| Crystal | System | Method | Remark | Minimum bond length from adsorbed-species carbon to surface boron [Å] | Longest C-C bond length in the adsorbate [Å] | r_max(Ir–O), adsorbate-internal bonds [Å] | r_max(C–O), adsorbate-internal bonds [Å] |
|---|---|---|---|---|---|---|---|
| Ir(acac)3 adsorbed on B-precovered Ir(111) (23.0 B/nm²) | 1.61 nm² cell, acac: acetylacetonate | rev-vdW-DF2 | the layer has a lower arrangement that the search missed; the search may have missed a lower arrangement of the layer | 1.70 | 1.50 | 2.03 | 1.29 |